bare TiN(100), reaction [C6H13S]* + MoO2Cl2 → Cl* + [C6H13S]MoO2Cl at a full inhibitor layer of hexanethiol (bound by HexSH → C6H13S* + ½ H2; 5.6 per nm²), less one molecule per cell,, 1.78 nm² cell, gas at 10 Pa
functional: transition-state theory on optB88-vdW//r2SCAN+rVV10
remark: not checked against measurements; its electronic state is in doubt; with estimated vibrations
E$_{a}$,des of the gaseous product at 400 °C (Arrhenius): 1.24 eV
log10 of the desorption rate constant of the gaseous product in s⁻¹ at 400 °C: 11.6

Cl-transfer step from adsorbed AlCl3 to the Cu(111) surface, AlCl3* → AlCl2* + Cl*
functional: r2SCAN+rVV10//rev-vdW-DF2
remark: this method puts whole depositions too far uphill
reaction energy relative to isolated adsorbed species, without coadsorbate interactions: 0.07 eV

gas-phase dissociation S(OH)(OiPr)⁺ → S(OH)⁺ + OiPr
functional: ωB97M-V//ωB97X-D3(BJ)
remark: not checked against measurements
dissociation energy (T = 0 K): 4.15 eV

HF-induced splitting of the Si–N bond in a water-solvated silicon nitride cluster (SiF3-NHSi(OH)3), associative attack at 1 molar etchant, with 3 more water molecules included explicitly
functional: r2SCAN-D4/SMD//B3LYP-D4
remark: this method missed its lab check
Gibbs free energy of the third intermediate (adduct) relative to the separated reactants at 25 °C: -54.2 kJ mol⁻¹
free energy of the Si–N bond-breaking transition state TS4 relative to the isolated reactants at 25 °C: -25.1 kJ mol⁻¹
relative Gibbs energy of the post-reaction complex (25 °C, separated reactants as zero): -77.2 kJ mol⁻¹

single Ir adatom on the Ir(110) surface
functional: transition-state theory on PBEsol
remark: the same calculation in r2SCAN+rVV10 missed its lab check on barriers
single-path hopping rate in the second most favourable direction at 25 °C: 1.4e-17 s⁻¹
single-path hopping rate in the second most favourable direction at 100 °C: 8.9e-12 s⁻¹
single-path hopping rate in the second most favourable direction at 250 °C: 3.6e-05 s⁻¹
single-path hopping rate in the second most favourable direction at 400 °C: 0.17 s⁻¹

the gas-phase dissociation HfCp2(NH2)2 → HfCp2(NH2) + NH2
functional: B2GP-PLYP-D3(BJ)//ωB97X-D3(BJ)
remark: not checked against measurements
bond dissociation energy D_0: 3.75 eV

reaction CH$_{2}$* + O* → CH* + OH* on the Ru(0001) surface
functional: optB88-vdW//rev-vdW-DF2
remark: the same calculation in rev-vdW-DF2 missed its lab check
barrier height from the separately adsorbed reactants: 1.33 eV

tetragonal Re$_{2}$Al (space group No. 139), native Al interstitial ($\mathrm{Al_{i}}$)
functional: PBEsol + transition-state theory with r2SCAN vibrations
remark: the same calculation in r2SCAN missed its lab check on diffusion in compounds; a lower path may exist
log10 D$_{defect}$ (cm²/s) at 300 °C, in-plane (⊥ c): -4.6

gaseous BH2Ph, name: phenylborane
functional: ωB97M-V//ωB97X-D3(BJ)
C 2p AO contribution to the ionized MO (vertical ionization): 98 %
√⟨r²⟩ of the orbital emptied upon vertical ionization: 1.8 Å

otherwise H-saturated Ge(110), reaction AsH2C(CH3)3(g) → AsHC(CH3)3* + H* (dissociative adsorption) at two bonded surface atoms (bare Ge and bare Ge), lateral cell area of 1.36 nm²
functional: r2SCAN+rVV10
remark: this method missed its lab check on barriers
energy barrier measured from the adsorbed state: 0.71 eV
E$_{TS}$ − E(separated reactants): -0.38 eV
activation energy for the back reaction: 1.26 eV

a-SiO$_{2}$ with an OH site density of 4.1 sites/nm², reaction O-H* + HfCp2Me2 → O-Hf(C5H5)2Me* + CH4 (HfCp2Me2 = bis(cyclopentadienyl)dimethylhafnium) at a full inhibitor layer of bis(dimethylamino)dimethylsilane (bound by SiMe2(NMe2)2 + H* → SiC4H12N* + C2H7N; 2.1 per nm²), less one molecule per cell,, at a gas pressure of 10 Pa, in a 1.45 nm² simulation cell
functional: transition-state theory on rev-vdW-DF2//r2SCAN+rVV10
remark: not checked against measurements; one patch of a glass that a learned potential made; the reference layer relaxed to a lower form; the slab has a lower form; with estimated vibrations
activation energy of the reaction from the adsorbed state, from the local Arrhenius slope at 250 °C: 0.77 eV
log10 of the first-order rate constant for reaction of the adsorbed species, in s⁻¹, at 250 °C: 4.9
log10 of the reverse rate constant in s⁻¹ at 250 °C: -9.1
log10 of the desorption rate constant of the gaseous product in s⁻¹ at 250 °C: 12.8
log10 of the reaction probability at 250 °C: -7.0

clean Cu$_{2}$O(111) surface, ordered monolayer of the phosphonic acid C12H11O3P (R-PO(OH)2 → RPO3H* + H*, R = biphenyl-4-yl, H* on a surface anion), molecular coverage 4.84 nm⁻², 3 per periodic cell
functional: rev-vdW-DF2
remark: not checked against measurements; a non-stoichiometric surface may be more stable; not every molecule is bonded to the surface; protons moved, so the layer isn't quite the equation's product; includes a rearrangement of the surface
ΔE$_{rxn}$ per molecule (vs uncoated surface + gas, negative if favourable): -2.55 eV
reaction energy per unit area relative to the uncoated surface and gas-phase molecules (negative = favorable): -12.3 eV/nm²

Si(100)-(2×1) with the dangling bond of every dimer atom saturated by one Cl, N atom (in C2H6N; bonded to 2 C, and to Si of the surface; N-C 1.46 Å, N-surface Si 1.71 Å) of reacted Sn(NMe2)4 (split into C4H12Cl2N2Sn (with Cl2 from the slab, with no bond to the surface) and 2 × C2H6N (on Si)), coverage 0.85 × 10¹⁴ cm⁻²
functional: r2SCAN ΔSCF on r2SCAN+rVV10 geometries
remark: not checked against measurements; other products may be lower
XPS chemical shift of N 1s relative to nitrogen bonded to 2 C and Sn in gaseous tetrakis(dimethylamino)tin: -0.04 eV
initial-state contribution to the N 1s core-level shift relative to N bonded to 2 C and Sn in gas-phase Sn(NMe2)4: 1.49 eV
final-state (screening) part of the N 1s shift (relative to N bonded to 2 C and Sn in gaseous Sn(NMe2)4): -1.53 eV

O vacancy in a stack of amorphous Al$_{2}$O$_{3}$ sandwiched between W(110) electrodes, with an excess of 6.2 O per nm², at interface 1, 1.3 Å away from the last atomic plane of the electrode, bonded to 1×Al and 3×W, 8.8×10¹³ cm⁻²
functional: DFT-HSE06
remark: one site in one model; unstable Bader basins
Bader electron transfer from the defect to the electrode: 1.20

orthorhombic HfO$_{2}$ (space group No. 29), O vacancy defect ($\mathrm{Vac_{O}}$), charge -1, spin 1/2, on the O site with 4 Hf at a mean 2.18 Å, about C1 symmetry, nucleus: Hf with 6 O at 2.10 to 2.22 Å, 3.31 Å from the atom with the most spin
functional: DFT-HSE06
remark: hardly checked against measurements for such a metal; the electron may be partly the host's own; the orbital term is left out, and may be large; the isotropic part lacks core polarization
¹⁷⁷Hf HFC principal value A$_{ii}$ (lowest in magnitude): -9.89 MHz
intermediate-magnitude principal value of the ¹⁷⁷Hf hyperfine tensor: -22.2 MHz
¹⁷⁷Hf A-tensor eigenvalue of largest magnitude: -29.5 MHz

melt-quenched amorphous InGaZnO$_{4}$ (quench rate 270 K/ps), Ga atom (bonded to 4 O; to 5 O without the defect; 2.39 Å from the defect) at an O vacancy holding two H (charge +2; as one H on metal and a hydroxyl; the missing O was bonded to 2 In and 2 Ga; nearest metals Ga at 1.8 Å, In at 2.0 Å, Ga at 2.4 Å, In at 2.6 Å and In at 3.7 Å)
functional: DFT-r2SCAN
remark: such values missed their lab check; a learned potential made the glass
gallium-71 quadrupolar coupling C_Q: -12.4 MHz
EFG tensor asymmetry: 0.78

near-interface dangling-bond defect on a C atom bonded to three Si atoms, in SiO$_{2}$ on the polar (0001)/(000-1) surfaces of 4H-SiC, distance from interface 2 0.9 Å, within 4H-SiC, (000$\bar{1}$) C-face in contact with SiO$_{2}$
functional: DFT-r2SCAN
remark: one site in one model; shallow levels aren't counted
most stable defect charge state at the valence-band edge of 4H-SiC: 0.00 e
stable charge state for E$_{F}$ at the 4H-SiC conduction band minimum: -1 e

the aqueous cleavage of the Si-N bond of Si(NHSiH3)3-NH2 (a cluster model of silicon nitride) by water (helped by NH3), 3 further explicit waters, etchant at 1 mol/L, associative path
functional: LC-ωPBE-D3(BJ)/SMD//B3LYP-D4
remark: this method missed its lab check; in ωB97M-V/SMD it lies below a neighboring minimum, so is no barrier from that side
Gibbs free energy change from the isolated reactants to transition state 3 (silicon–nitrogen bond scission) at 25 °C: 11.5 kJ mol⁻¹

amorphous Si$_{3}$N$_{4}$ film surface with NH$_{2}$ and NH site densities of 4.3 and 4.3 nm⁻², respectively, reaction Ru(tmm)(CO)3 → Ru(tmm)(CO)2* + CO (Ru(tmm)(CO)3 = tricarbonyl(trimethylenemethane)ruthenium) at a full inhibitor layer of CF3COOH (bound by CF3COOH + NH2* → C2O2F3* + NH3; 3.4 per nm²), less one molecule per cell,, slab cell with a surface area of 1.16 nm²
functional: HSE06-D3(BJ)//r2SCAN+rVV10
remark: not checked against measurements; an unconfirmed saddle; its edge-sharing tetrahedra may be unusually reactive; one patch of a glass that a learned potential made; the slab has a lower form
energy of the transition state with respect to the separated reactants: 1.27 eV
reaction barrier from the adsorbed state: 1.93 eV
change in transition-state energy due to the inhibitor (inhibited − uninhibited, most favorable site on each): 0.43 eV

the reaction Al(N(CH3)2)* + H* → Al* + HN(CH3)2* on Al/Ni-terminated NiAl(110)
functional: harmonic transition-state theory on RPBE//rev-vdW-DF2
remark: the saddle is only one stage's, and another may be higher; DFT didn't follow the whole path
base-10 logarithm of the per-site forward rate constant in s⁻¹ at 200 °C and unit coverages: -4.7
base-10 logarithm of the per-site forward rate constant in s⁻¹ at 300 °C and unit coverages: -1.7
base-10 logarithm of the per-site forward rate constant in s⁻¹ at 400 °C and unit coverages: 0.4
log10 of the reverse reaction rate per site in s⁻¹ at unit coverages and 300 °C: 8.3

4H-SiC (space group P63mc), C on Si's site next to interstitial H, 4H polytype, charge +1, on the Si site with 4 C at 1.88 to 1.89 Å, atom: Si with 4 C at 1.87 to 1.98 Å, 3.1 Å from the defect
functional: r2SCAN ΔSCF
remark: such values missed their lab check; the frozen core may make Si's shifts 10 to 20% too large
Si 2p BE shift referenced to the same crystallographic site in the pristine host: 0.55 eV
Si 2p core-level shift with respect to the site-averaged pristine bulk value: 0.53 eV
initial-state contribution to the Si 2p core-level shift relative to the same site in the perfect crystal: 0.59 eV
ΔE$_{B}$(Si 2p) due to final-state effects (vs. the same site in the pristine host): -0.04 eV

cubic GaAs (space group No. 216), Ga-site As at the Ga-core Frank partial dislocation of vacancy character, 1/3⟨111⟩ partial dislocation, line along ⟨110⟩, fault in the (111) plane, core configuration of lowest energy found, periodic images of the defect 16.0 Å apart along the line
functional: DFT-r2SCAN
remark: not checked against measurements
(0/-2) transition level above the bulk valence band maximum for the defect at the dislocation core: 0.54 eV
charge transition level ε(+2/+1) in the bulk, relative to the VBM: 0.22 eV
charge transition level ε(+1/0) in the bulk, relative to the VBM: 0.61 eV

gas-phase reaction BiH2(OtBu) → BiH2(OH) + Me2C=CH2
functional: transition-state theory on ωB97M(2)//PBE0-D3(BJ)
remark: not checked against measurements
log10 of the high-pressure-limit rate constant in s⁻¹ at 200 °C: -12.7
log10 of the high-pressure-limit rate constant in s⁻¹ at 300 °C: -8.1
log10 of the high-pressure-limit rate constant in s⁻¹ at 400 °C: -4.9

chlorine interstitial defect in a-In-Zn-O, In/Zn = 1/1, at a site where it rests at charge -1 as a chloride ion, with Cl bonded to In at 2.59 Å, Zn at 2.73 Å, Zn at 2.74 Å, In at 2.85 Å, Fermi level at the conduction band minimum, against ½Cl2
functional: DFT-r2SCAN
remark: a learned potential made the glass; not checked against measurements; one site in one model
energy of formation for charge state -1: -0.66 eV

transition state of the gas-phase reaction CoCp(CO) + SiH3NHSiH3 → CoH(N(SiH3)2)Cp(CO), singlet path; second reactant: a molecular model of an imide bridge; surface modeled: silicon nitride
functional: ωB97X-D3(BJ)
imaginary frequency ν‡ (absolute value): 1086 cm^-1
net Hirshfeld charge on the first reactant moiety: 0.22 e

gaseous Ru(CO)2(N2)⁻, doublet, anion of: dicarbonyl(dinitrogen)ruthenium
functional: ωB97X-D3(BJ)
Hirshfeld charge of the ruthenium atom: -0.12 e
Hirshfeld group charge per coordinated carbonyl: -0.33 e
Hirshfeld charge on the dinitrogen ligand: -0.22 e
Hirshfeld spin population on the Ru atom: 0.48
minimum Hirshfeld spin population on a single CO ligand: 0.02
highest Hirshfeld spin density on any one CO ligand: 0.18

Ga-substituted Si$_{3}$Ge (P-4m2, 1.04% of Si atoms replaced, dopant density 3.8×10²⁰ cm⁻³), ordered alloy, periodic array of neutral dopants, site beside 2 Si and 2 Ge, at the undoped r2SCAN lattice, site symmetry mm2, no spin-orbit coupling
functional: DFT-r2SCAN
remark: the same calculation in HSE06 missed its lab check; another form is close in energy, and other methods may prefer it
theoretical change in E$_{g}$ on adding as many holes to the undoped host in jellium: 0.008 eV
Drude effective mass of the pure host with as many valence-band holes on a homogeneous negative background: 0.324 m0
unscreened plasmon energy of the undoped host at matched hole density in a homogeneous neutralizing background: 1.27 eV

gas-phase electron-impact dissociative ionization AlH(NH$_{2}$) + e⁻ → NH$_{2}$⁺ + AlH + 2e⁻
functional: CCSD(T)//ωB97X-D3(BJ)
remark: not checked against measurements
E$_{th}$ (thermochemical, 0 K): 14.18 eV

AlAs, H interstitial defect ($\mathrm{H_{i}}$), charge -1, C2v symmetry, local vibrational mode: the 3rd highest of 4, a bend or wag of H across its bonds to Al and Al
functional: HSE06 at r2SCAN's lattice
remark: the cell may be too small
vibrational wavenumber in the harmonic approximation using a cell with 64 sites and a single k point: 818 cm^-1

a-Al$_{2}$O$_{3}$-coated a-InGa$_{3}$Zn$_{2}$O$_{8}$, Zn atom (bonded to 3 O at 1.92 to 2.12 Å and 1 Cl at 2.36 Å; bonded to the added Cl; 0.2 Å into the amorphous InGa3Zn2O8 from the interface) at an O vacancy with added Cl (charge +1; 0.8 Å into the amorphous InGa3Zn2O8 from the interface) in a stack
functional: PBEsol ΔSCF on HSE06 geometries
remark: atoms' shifts narrowly missed their lab check; one small model of the interface
change in the same atom's Zn 2p binding energy on introducing the defect: 0.64 eV
Zn 2p initial-state shift referenced to the same atom without the defect: 0.77 eV
final-state component of the Zn 2p CLS vs. the same atom in the defect-free cell: -0.13 eV

gaseous Sc(SiH3)3, name: tris(silyl)scandium
functional: ωB97X-D3(BJ)
zero point energy (ZPE): 1.913 eV

gaseous ZrF4(NMe3)⁻, doublet, anion of: tetrafluoro(trimethylamine)zirconium
functional: ωB97X-D3(BJ)
remark: the ion is at best metastable
max. bond angle F-Zr-N: 155 °